Calculated properties

We ran binary-encounter-Bethe (BEB) theory on G0W0 levels//ωB97X-D3(BJ) on gaseous MoHCl4 (name: tetrachlorohydridomolybdenum) (remark: not checked against measurements) and found that its electron-impact TICS at 10 eV is 0.0585 Å², its electron-impact TICS at 12 eV is 0.380 Å², its electron-impact TICS at 15 eV is 2.66 Å², its electron-impact TICS at 20 eV is 7.51 Å², its electron-impact TICS at 30 eV is 13.6 Å² and its electron-impact TICS at 50 eV is 18.2 Å².
We ran binary-encounter-Bethe (BEB) theory on Hartree-Fock orbitals with an ωB97M-V threshold on gaseous Os(OH)4 (name: tetrahydroxoosmium) (remark: not checked against measurements; its ionization threshold is unsure; a ground state's spin is unsure) and found that its electron-impact TICS at 10 eV is 0.0379 Å² and its electron-impact TICS at 12 eV is 0.158 Å².
We ran binary-encounter-Bethe (BEB) theory on G0W0 levels//ωB97X-D3(BJ) on gaseous Pt(CO) (name: carbonylplatinum) (remark: not checked against measurements) and found that its electron-impact TICS at 10 eV is 0.341 Å², its electron-impact TICS at 12 eV is 1.34 Å², its electron-impact TICS at 15 eV is 2.79 Å², its electron-impact TICS at 20 eV is 4.96 Å², its electron-impact TICS at 30 eV is 7.91 Å² and its electron-impact TICS at 50 eV is 10.2 Å².
We ran binary-encounter-Bethe (BEB) theory on G0W0 levels//ωB97X-D3(BJ) on gaseous Si(CF3)Cl2 (name: dichloro(trifluoromethyl)silicon) (remark: not checked against measurements) and found that its electron-impact TICS at 10 eV is 0.0194 Å², its electron-impact TICS at 12 eV is 0.183 Å², its electron-impact TICS at 15 eV is 1.10 Å², its electron-impact TICS at 20 eV is 3.77 Å², its electron-impact TICS at 30 eV is 8.27 Å² and its electron-impact TICS at 50 eV is 12.5 Å².
When gaseous SiH2(OSiH3) (name: dihydrido(siloxo)silicon) is calculated with binary-encounter-Bethe (BEB) theory on G0W0 levels//ωB97X-D3(BJ) (remark: not checked against measurements), the electron-impact TICS at 10 eV is 0.185 Å², the electron-impact TICS at 12 eV is 0.445 Å², the electron-impact TICS at 15 eV is 1.53 Å², the electron-impact TICS at 20 eV is 3.91 Å², the electron-impact TICS at 30 eV is 7.19 Å² and the electron-impact TICS at 50 eV is 9.51 Å².
We ran binary-encounter-Bethe (BEB) theory on G0W0 levels//ωB97X-D3(BJ) on gaseous SiMe2Cl (name: chlorodimethylsilicon) (remark: not checked against measurements) and found that its electron-impact TICS at 10 eV is 0.267 Å², its electron-impact TICS at 12 eV is 0.648 Å², its electron-impact TICS at 15 eV is 2.10 Å², its electron-impact TICS at 20 eV is 5.42 Å², its electron-impact TICS at 30 eV is 9.80 Å² and its electron-impact TICS at 50 eV is 13.0 Å².
When gaseous SnMe3(SMe) (name: (methanethiolato)trimethyltin) is calculated with binary-encounter-Bethe (BEB) theory on G0W0 levels//ωB97X-D3(BJ) (remark: not checked against measurements), the electron-impact TICS at 10 eV is 0.360 Å², the electron-impact TICS at 12 eV is 1.61 Å², the electron-impact TICS at 15 eV is 4.07 Å², the electron-impact TICS at 20 eV is 9.33 Å², the electron-impact TICS at 30 eV is 16.2 Å² and the electron-impact TICS at 50 eV is 21.0 Å².
We ran binary-encounter-Bethe (BEB) theory on G0W0 levels//ωB97X-D3(BJ) on gaseous TiCp(OMe)3 (name: (cyclopentadienyl)trimethoxotitanium) (remark: not checked against measurements) and found that its electron-impact TICS at 10 eV is 0.336 Å², its electron-impact TICS at 12 eV is 1.75 Å², its electron-impact TICS at 15 eV is 4.49 Å², its electron-impact TICS at 20 eV is 10.9 Å², its electron-impact TICS at 30 eV is 20.4 Å² and its electron-impact TICS at 50 eV is 28.5 Å².
When gaseous OsI4 (name: osmium tetraiodide) is calculated with binary-encounter-Bethe (BEB) theory on G0W0 levels//ωB97X-D3(BJ) (remark: not checked against measurements), the electron-impact TICS at 10 eV is 1.14 Å², the electron-impact TICS at 12 eV is 3.95 Å², the electron-impact TICS at 15 eV is 9.72 Å², the electron-impact TICS at 20 eV is 16.9 Å², the electron-impact TICS at 30 eV is 24.9 Å² and the electron-impact TICS at 50 eV is 29.0 Å².
We ran binary-encounter-Bethe (BEB) theory on G0W0 levels//ωB97X-D3(BJ) on gaseous GeHBr2 (name: dibromogermyl radical) (remark: not checked against measurements) and found that its electron-impact TICS at 10 eV is 0.105 Å², its electron-impact TICS at 12 eV is 0.780 Å², its electron-impact TICS at 15 eV is 3.05 Å², its electron-impact TICS at 20 eV is 6.37 Å², its electron-impact TICS at 30 eV is 10.3 Å² and its electron-impact TICS at 50 eV is 12.6 Å².
When gaseous SeBr3 (name: selenium tribromide) is calculated with binary-encounter-Bethe (BEB) theory on G0W0 levels//ωB97X-D3(BJ) (remark: not checked against measurements), the electron-impact TICS at 10 eV is 0.104 Å², the electron-impact TICS at 12 eV is 1.27 Å², the electron-impact TICS at 15 eV is 4.29 Å², the electron-impact TICS at 20 eV is 8.82 Å², the electron-impact TICS at 30 eV is 14.1 Å² and the electron-impact TICS at 50 eV is 17.4 Å².
We ran binary-encounter-Bethe (BEB) theory on Hartree-Fock orbitals with an ωB97M-V threshold on gaseous Co(SiH3)(CO)2 (name: dicarbonyl(silyl)cobalt) (remark: not checked against measurements; its ionization threshold is unsure; a ground state's spin is unsure) and found that its electron-impact TICS at 10 eV is 0.426 Å² and its electron-impact TICS at 12 eV is 0.996 Å².
When gaseous SiMe2(NH2)2 (name: diaminodimethylsilane) is calculated with binary-encounter-Bethe (BEB) theory on G0W0 levels//ωB97X-D3(BJ) (remark: not checked against measurements), the electron-impact TICS at 10 eV is 0.0922 Å², the electron-impact TICS at 12 eV is 0.674 Å², the electron-impact TICS at 15 eV is 2.24 Å², the electron-impact TICS at 20 eV is 5.76 Å², the electron-impact TICS at 30 eV is 10.8 Å² and the electron-impact TICS at 50 eV is 14.8 Å².
When gaseous BMe2(dmae) (name: (2-dimethylaminoethoxy)dimethylborane) is calculated with binary-encounter-Bethe (BEB) theory on G0W0 levels//ωB97X-D3(BJ) (remark: not checked against measurements), the electron-impact TICS at 10 eV is 0.134 Å², the electron-impact TICS at 12 eV is 0.737 Å², the electron-impact TICS at 15 eV is 2.91 Å², the electron-impact TICS at 20 eV is 8.12 Å², the electron-impact TICS at 30 eV is 16.0 Å² and the electron-impact TICS at 50 eV is 22.6 Å².
We ran binary-encounter-Bethe (BEB) theory on G0W0 levels//ωB97X-D3(BJ) on gaseous SiCl2(SH) (name: dichloro(sulfanyl)silicon) (remark: not checked against measurements) and found that its electron-impact TICS at 10 eV is 0.131 Å², its electron-impact TICS at 12 eV is 0.554 Å², its electron-impact TICS at 15 eV is 2.37 Å², its electron-impact TICS at 20 eV is 5.94 Å², its electron-impact TICS at 30 eV is 10.5 Å² and its electron-impact TICS at 50 eV is 13.7 Å².
We ran binary-encounter-Bethe (BEB) theory on Hartree-Fock orbitals with an ωB97M-V threshold on gaseous SeMe(NEt2) (name: (diethylamido)(methyl)selenium) (remark: not checked against measurements) and found that its electron-impact TICS at 10 eV is 0.554 Å², its electron-impact TICS at 12 eV is 1.39 Å², its electron-impact TICS at 15 eV is 3.19 Å², its electron-impact TICS at 20 eV is 7.47 Å², its electron-impact TICS at 30 eV is 13.8 Å² and its electron-impact TICS at 50 eV is 19.0 Å².
We ran binary-encounter-Bethe (BEB) theory on G0W0 levels//ωB97X-D3(BJ) on gaseous V(NtBu)Br3 (name: tribromo(tert-butylimido)vanadium) (remark: not checked against measurements) and found that its electron-impact TICS at 10 eV is 0.0243 Å², its electron-impact TICS at 12 eV is 1.28 Å², its electron-impact TICS at 15 eV is 5.31 Å², its electron-impact TICS at 20 eV is 12.3 Å², its electron-impact TICS at 30 eV is 21.4 Å² and its electron-impact TICS at 50 eV is 28.4 Å².
When gaseous SeHMe (name: hydrido(methyl)selenium) is calculated with binary-encounter-Bethe (BEB) theory on G0W0 levels//ωB97X-D3(BJ) (remark: not checked against measurements), the electron-impact TICS at 10 eV is 0.265 Å², the electron-impact TICS at 12 eV is 0.786 Å², the electron-impact TICS at 15 eV is 1.86 Å², the electron-impact TICS at 20 eV is 3.85 Å², the electron-impact TICS at 30 eV is 6.40 Å² and the electron-impact TICS at 50 eV is 8.09 Å².
We ran binary-encounter-Bethe (BEB) theory on G0W0 levels//ωB97X-D3(BJ) on gaseous IBr (name: iodine monobromide) (remark: not checked against measurements) and found that its electron-impact TICS at 10 eV is 0.0210 Å², its electron-impact TICS at 12 eV is 0.786 Å², its electron-impact TICS at 15 eV is 2.58 Å², its electron-impact TICS at 20 eV is 5.12 Å², its electron-impact TICS at 30 eV is 8.01 Å² and its electron-impact TICS at 50 eV is 9.67 Å².
We ran binary-encounter-Bethe (BEB) theory on G0W0 levels//ωB97X-D3(BJ) on gaseous AlBr3(NCMe) (name: (acetonitrile)tribromoaluminium) (remark: not checked against measurements) and found that its electron-impact TICS at 10 eV is 0.0276 Å², its electron-impact TICS at 12 eV is 1.73 Å², its electron-impact TICS at 15 eV is 5.38 Å², its electron-impact TICS at 20 eV is 10.7 Å², its electron-impact TICS at 30 eV is 17.5 Å² and its electron-impact TICS at 50 eV is 22.1 Å².
We ran binary-encounter-Bethe (BEB) theory on G0W0 levels//ωB97X-D3(BJ) on gaseous As(vinyl) (name: vinylarsenic) (remark: not checked against measurements) and found that its electron-impact TICS at 10 eV is 0.357 Å², its electron-impact TICS at 12 eV is 1.12 Å², its electron-impact TICS at 15 eV is 2.51 Å², its electron-impact TICS at 20 eV is 4.66 Å², its electron-impact TICS at 30 eV is 7.53 Å² and its electron-impact TICS at 50 eV is 9.40 Å².
When gaseous SbO (name: antimony monoxide) is calculated with binary-encounter-Bethe (BEB) theory on Hartree-Fock orbitals with an ωB97M-V threshold (remark: not checked against measurements), the electron-impact TICS at 10 eV is 0.264 Å², the electron-impact TICS at 12 eV is 0.577 Å² and the electron-impact TICS at 15 eV is 1.46 Å².
We ran binary-encounter-Bethe (BEB) theory on G0W0 levels//ωB97X-D3(BJ) on gaseous WO2(NEtMe)2 (name: bis(ethylmethylamido)dioxotungsten) (remark: not checked against measurements) and found that its electron-impact TICS at 10 eV is 0.256 Å², its electron-impact TICS at 12 eV is 1.01 Å², its electron-impact TICS at 15 eV is 3.72 Å², its electron-impact TICS at 20 eV is 10.2 Å², its electron-impact TICS at 30 eV is 19.9 Å² and its electron-impact TICS at 50 eV is 28.1 Å².
When gaseous InMe2(SiCl3) (name: dimethyl(trichlorosilyl)indium) is calculated with binary-encounter-Bethe (BEB) theory on G0W0 levels//ωB97X-D3(BJ) (remark: not checked against measurements), the electron-impact TICS at 10 eV is 0.141 Å², the electron-impact TICS at 12 eV is 0.878 Å², the electron-impact TICS at 15 eV is 3.74 Å², the electron-impact TICS at 20 eV is 9.61 Å², the electron-impact TICS at 30 eV is 17.3 Å² and the electron-impact TICS at 50 eV is 23.3 Å².